We ran HSE06 on a (0 0 1)-oriented surface of barium bismuth oxide Ba5Bi2O2 (space group C2/m) (film thickness 15.5 Å) and found that its surface energy σ is 0.41 J m⁻².

We ran PET-OMat-S (machine-learned potential) on a (0 0 1)-oriented surface of iron cobalt selenide FeCo2Se4 (space group C2/m) (film thickness 5.3 Å) and found that its surface energy σ is 0.57 J m⁻².